Computed values

Compound & System & Theory & Remark & Result \\
\hline
amorphous SiO$_2$ surface with an OH density of 4.1 nm⁻² & reaction O-H* + O-AlCl2* → (O)2AlCl* + HCl (later ligand exchange; following O-H* + AlCl3 → O-AlCl2* + HCl; the grafted Al is bonded to one O and one OH of the surface), slab model with a 1.45 nm² lateral cell & ωB97M-V//r²SCAN+rVV10 with a CCSD(T) cluster correction & r2SCAN+rVV10 missed its lab check on barriers; one patch of a glass that a learned potential made & activation barrier 1.33 eV \\
Si(100)-(2×1)-H with singly H-terminated dimer atoms & reaction Si-H* + Si2Cl6 → Si-Si(SiCl3)Cl2* + HCl (ligand exchange on a hydrogen-ended surface; SiCl3 = trichlorosilyl), slab model with a 1.18 nm² lateral cell & ωB97M-V//r²SCAN+rVV10 with a CCSD(T) cluster correction & not checked against measurements & activation barrier (from the adsorbed state) 2.13 eV; transition-state energy (relative to the separated reactants) 1.51 eV; reverse barrier (from the adsorbed products) 1.29 eV; overall barrier (largest rise from any state to a later one, desorption included) 2.13 eV \\